fluorinated (-111) surface of monoclinic HfO$_{2}$ with 18.3 F atoms per nm², reaction Hf* + 4 F* → Hf vacancy + HfF4(g) at a top Hf atom (originally bonded to 6 F; already out on the surface, 6.3 Å from its lattice site), rebuilt surface geometry, in-plane cell area 1.31 nm² / HSE06-D3(BJ)//r²SCAN+rVV10 (remark: not checked against measurements; the surface has many rebuilt forms, and lower ones may exist; the surface is metastable, as it has a lower form) / desorption energy of the etch product 2.46 eV
dissociation of adsorbed Si$_{3}$H$_{8}$ into adsorbed SiH$_{3}$SiH$_{2}$SiH$_{2}$ and H on I-covered, Si-terminated tetragonal MoSi$_{2}$(112) (5.6 I nm⁻²), periodic surface cell of 1.24 square nanometres / harmonic transition-state theory on rev-vdW-DF2 (remark: this method missed its lab check on clean surfaces' barriers; the surface itself rearranges; the layer rearranges into a higher form than its reference, and a lower one may exist; the barrier may be far too high, as the path may not begin at the reactant's lowest pose; the search may have missed a lower arrangement of the layer) / log10 of the backward rate constant in s⁻¹ (300 °C, per site at unit coverages) 3.5
vitreous GeS$_{2}$, one Ne atom, at one cell's bottleneck, in a ring of 9 Ge and 9 S atoms, centred 2.63 Å from the nearest atom of the undisturbed glass, closest contact Ne to S 2.94 Å, at the transition state / r²SCAN+rVV10 (remark: a learned potential made the glass) / harmonic wavenumber of the guest with the glass held still (highest mode) 140 cm-1 / harmonic wavenumber of the guest with the glass held still (2nd highest mode) 110 cm-1
dissociative electron ionisation of isolated TaCl$_{4}$(NiPr$_{2}$) (products: TaCl$_{4}$, rearranged NiPr$_{2}$⁺, 2 e⁻) / ωB97M-V//ωB97X-D3(BJ) (remark: not checked against measurements) / thermochemical threshold energy at 0 K 7.79 eV
bare Rh(111), ordered monolayer of the thiol C10H5F17S (R-SH → RS* + ½ H2, R = 1H,1H,2H,2H-perfluorodecyl), 3.22 molecules per nm², 2 per cell / rev-vdW-DF2 / number of gauche bonds in the tails 0 per cell / mean number of bonds to the surface 3 per molecule / mean bond length from the molecule's S to the surface's Rh 2.49 Å
the aqueous oxidation of the Ge-Ge bond of GeH2(OH)-GeH3 (a cluster model of germanium) by H2SO5, 3 further explicit waters, etchant at 1 mol/L, its parts already together, multistep oxidation / LC-ωPBE-D3(BJ)/SMD//B3LYP-D4 (remark: this method missed its lab check) / Gibbs energy of the product complex relative to the separated reactants (25 °C) -385.6 kJ/mol
hexafluoroacetylacetone (enol) adsorbed on amorphous HfO2 with 6.7 F per nm², non-dissociative adsorption, θ = 0.84 nm⁻² / ωB97M-V//r²SCAN+rVV10 (remark: not checked against measurements; one small patch, and a learned potential made the glass; the surface is metastable, as it has a lower form; a bond of the surface opens) / adsorption energy (negative if bound) -1.69 eV
an extra Ir atom in amorphous CaMgSi2O6, charge +1, mean over cells / r2SCAN (remark: a learned potential made the glass) / Bader charge of Ir (at the start of migration) 0.40 e / net spin moment (at the start of migration) 0.0 μB / distance from Ir to its nearest atom (at the start of migration) 2.08 Å / strain energy of the glass (at the start of migration) 2.28 eV
Co (P6$_{3}$/mmc), (6-1-50) surface plane, miscut from (10-10), no reconstruction, short first interlayer spacing on the terrace, second-lowest-energy step-edge termination (PBEsol), minimum coordination number 5 at Co / r²SCAN+rVV10 on rescaled PBEsol geometries (remark: not checked against measurements) / work function 4.57 eV; vs expt.: Co (phase not stated): work function = 5 eV (clean surface in vacuum)
SiO$_{2}$(101) (α-cristobalite, 4.9 single silanols/nm²), band of the O-H stretch of hydrogen-bonded OH bonded to Si (the 3rd highest in wavenumber of 3 such; one mode per cell) at the reacting site after the step O-SiMe3* + Sn(NMe2)4 → O-Sn(NMe2)3* + SiMe3(NMe2) (earlier: SiMe3(NMe2) binds at O-H and loses NMe2 as HNMe2), slab model with a cell area of 1.6 nm² / rev-vdW-DF2 (remark: the product may have lower forms) / mean length of the stretching bonds 1.021 Å
polar orthorhombic (Pca21) Hf$_{0.5}$Zr$_{0.5}$O$_{2}$ with Li on 6.25% of the cation sites and compensating vacancies on 4.69% of the O sites, zero stress, single Hf$_{15}$Zr$_{15}$Li$_{2}$O$_{61}$ SQS, single domain, axis 1 ∥ long axis, axis 3 ∥ P (fluorite reference) / r²SCAN+rVV10 (remark: not checked against measurements; the polar phase is strongly distorted; functionals disagree widely) / piezoelectric constant d33 1.4 pm/V / piezoelectric constant d33,f of a clamped film (along c) 2.08 pm/V
B4 ZnO, N substitutional on O next to a Cu substitutional on Zn, charge -1, spin 1/2, about C3v symmetry, nucleus: Cu with 1 N at 1.87 Å and 3 O at 2.04 Å, part of the defect and with the most spin / HSE06 (remark: not checked against measurements) / quadrupole coupling eQVzz/h of ⁶³Cu -115 MHz / field-gradient asymmetry η 0.00
a-In–Ga–Zn–O with cation ratio In:Ga:Zn = 2:3:1, O atom (bonded to 1 In, 2 Ga and 1 Zn at 1.88 to 2.61 Å), sample 7, generated by quenching, no defect introduced / LAK on r²SCAN geometries (remark: such values missed their lab check; a learned potential made the glass) / quadrupole coupling C_Q of ¹⁷O -4.22 MHz
single B atom on a pristine freestanding 1H-MoS$_{2}$ monolayer, at the saddle point for passage through the sheet / rev-vdW-DF2 on r²SCAN+rVV10 geometries (remark: the top may be in a higher spin state; the top is a crossing of two spin states, not a saddle) / net spin moment 1 μB
Sb substituted at the Ta position in non-crystalline Ta$_{50}$C$_{25}$N$_{25}$, averaged over sites / PBEsol on r²SCAN geometries (remark: not checked against measurements; a learned potential made the glass) / substitution energy (against bulk Sb and bulk Ta) 3.96 eV
low-density amorphous structure of InGaZnO$_{4}$ at 5.24 grams per cubic centimetre, O atom (bonded to 2 In and 1 Ga; 3.48 Å from the defect) at interstitial H (charge -1; as a hydroxyl; nearest metals Zn at 2.6 Å, In at 2.7 Å, Ga at 3.4 Å, Ga at 3.5 Å and Zn at 3.6 Å) / LAK on r²SCAN geometries (remark: such values missed their lab check; a learned potential made the glass; metals trap two of the electrons, and in HSE06 such forms are almost never as stable as charge +1; includes a lasting rearrangement of the glass) / quadrupole coupling C_Q of ¹⁷O 3.42 MHz
amorphous In-Ga oxide (In:Ga = 1:2), O atom (bonded to 2 In and 1 Ga at 1.82 to 2.17 Å), defect-free, quenched sample 3 / r²SCAN with semicore states (remark: such values missed their lab check; a learned potential made the glass) / quadrupole coupling C_Q of ¹⁷O 4.36 MHz
Ca and Hf co-doped wurtzite AlN (8.33% and 8.33% of cation sites, respectively), (0001) film under +3% biaxial strain, one quasirandom Al$_{40}$Ca$_{4}$Hf$_{4}$N$_{48}$ supercell, lowest of the unconstrained polarization-reversal paths found, 48 f.u. reversed / r2SCAN (remark: not checked against measurements) / switching barrier 58.5 meV per formula unit
oxygen vacancy (V_O) in amorphous indium niobium oxide with In:Nb = 5:1, averaged over sites / HISS (remark: a learned potential made the glass; leaves out levels buried in the valence band, so may be too shallow; some of its traps are shallow in r2SCAN, and may ionise in a larger cell) / filled Kohn-Sham defect level relative to the conduction band minimum (charge 0) -1.69 eV
clean (001) surface of WO$_{3}$ in the monoclinic phase, band of the symmetric Hf-Cl stretch of Cl bonded to Hf (one mode per cell) at the reacting site after the step HfCl4 → HfCl3* + Cl*, slab model with a cell area of 1.1 nm² / r²SCAN+rVV10 (remark: not checked against measurements; the product may have lower forms; less sure, as it couples to atoms that were held) / infrared intensity (per cell, field normal to the surface) 23 km/mol
H_i in an Ru(0001)/a-Al$_{2}$O$_{3}$/Ru(0001) stack, z = 3.4 Å from the electrode's outer plane, interface 1, within a-Al$_{2}$O$_{3}$, 10.5×10¹³ cm⁻² / LAK (remark: one site in one model; only one void was searched; not checked against measurements) / formation energy at the electrode's Fermi level (against H2 molecules) 0.44 eV
In$_{2}$O$_{3}$:Ce (Ia-3, [Ce] = 9.5×10²⁰ cm⁻³, 3.12% of In sites), neutral dopant in a periodic supercell, site coordinated by 6 O, undoped r2SCAN lattice parameters, site symmetry 2, without SOC / TASK on r²SCAN geometries (remark: not checked against measurements; another form is close in energy, and other methods may prefer it; dopant states pin the Fermi level, so the carrier count is an estimate) / shift of the valence band edge on doping (aligned at the host's cores) -0.039 eV / spectral weight kept by the valence band edge 96 % / share of the valence band edge on Ce 0.5 % / spin splitting of the valence band edge (minority minus majority) 0.000 eV / shift of the conduction band edge on doping (aligned at the host's cores) 0.083 eV / spectral weight kept by the conduction band edge 95 %
one H atom on free-standing monolayer h-BN with a Stone–Wales defect, the relaxed defect's faces differ, one named the top side / r²SCAN+rVV10 (remark: not checked against measurements; the atom heals the defect; roughly relaxed, and needn't be a minimum or a saddle) / energy relative to the free atom (held at the neck of the widest channel) 1.12 eV
clean Al(111) surface after addition of 3.6 F/nm², recoil ejection of AlF from the surface, AlF launched outward along the surface normal as a whole with 5.645 eV, one trajectory, 3 Al-Al and 2 Al-F bonds to the substrate, Al 1.57 Å under the highest atom, 0.83 nm² surface cell, 0 K / r²SCAN molecular dynamics / gain in potential energy (at 223.54 fs) 4.27 eV
cubic GaP, P-site vacancy next to a Mg substitutional on Ga, charge -1, spin 1/2, about Cs symmetry, nucleus: P with 4 Ga at 2.35 to 2.38 Å, 5.85 Å from the atom with the most spin, mean of 2 alike / HSE06 (remark: the isotropic part lacks core polarization) / principal ³¹P hyperfine value (smallest in size) 87.3 MHz / principal ³¹P hyperfine value (middle in size) 89.4 MHz / principal ³¹P hyperfine value (largest in size) 120 MHz
reaction Al(CH3CH(CH2)CH3)(EtCp)* → Al(EtCp)* + CH3CH(CH2)CH3* on Al-terminated NiAl(100) / harmonic transition-state theory on RPBE//rev-vdW-DF2 (remark: an adsorbate's ring lies on the surface, and has nearly left its metal) / log10 of the forward rate constant in s⁻¹ (200 °C) 3.2 / log10 of the forward rate constant in s⁻¹ (300 °C) 4.8 / log10 of the forward rate constant in s⁻¹ (400 °C) 5.9 / log10 of the backward rate constant in s⁻¹ (300 °C, per site at unit coverages) 3.2
MoO2F2 adsorbed on Mo(110) precovered with 10.7 F per nm², 1.12 nm² cell / rev-vdW-DF2 (remark: this method missed its lab check on clean surfaces; the layer rearranges into a higher form than its reference, and a lower one may exist; the layer has a lower arrangement that the search missed) / adsorption energy (negative if bound) -3.07 eV
SiH3Cl adsorbed on Sc/Si-terminated ScSi(010) (axes c < a < b) / rev-vdW-DF2 (remark: some starts fell apart, so it may be short-lived) / zero-point energy change on adsorption -0.1 eV / net Bader charge on the adsorbate -1.35 e / work function change on adsorption (one adsorbate per 1.16 nm²) 1.00 eV / highest harmonic wavenumber of the adsorbate 1346 cm-1
gas-phase reaction Ru(EtCp)(dmpd) + Si(NH2)4 → Ru(EtCp)(NH2) + Si(NH2)3(CH(C(CH2)(CH3))2), second reactant: a molecular model of an amino group; surface modeled: silicon nitride; dmpd: 2,4-dimethylpentadienyl / PBE0-D3(BJ)//ωB97X-D3(BJ) (remark: not checked against measurements; another of the model's groups binds in the highest saddle, which may lie too low) / transition-state enthalpy at 298 K (relative to the separated reactants, singlet path, step 1 of 2) 200.8 kJ/mol
a-In–Ga–Zn–O with cation ratio In:Ga:Zn = 1:1:2, O atom (bonded to 1 In and 3 Zn; 3.17 Å from the defect) at an O vacancy holding one H (charge -1; as H on metal; the missing O was bonded to 1 In, 1 Ga and 2 Zn; nearest metals In at 1.7 Å, Zn at 2.1 Å, Zn at 2.2 Å, Ga at 2.6 Å and Ga at 3.5 Å) / r2SCAN (remark: such values missed their lab check; a learned potential made the glass; metals trap two of the electrons, and in HSE06 such forms are almost never as stable as charge +1) / quadrupole coupling C_Q of ¹⁷O 3.24 MHz / field-gradient asymmetry η 0.41
isolated Fe adatom on clean β-Si$_{3}$N$_{4}$(0001) / rev-vdW-DF2 (remark: the same calculation in r2SCAN+rVV10 missed its lab check on barriers; the surface is metastable, as it has a lower form) / hopping diffusion barrier in the easiest direction 1.698 eV
anatase TiO2 (I41/amd), Fe on Ti's site, net spin 5 μB at charge -1 and 4 μB at charge -2 / HISS (remark: the host also self-traps holes; such values missed their lab check) / vertical emission energy if radiative (hole capture at charge -2) 3.12 eV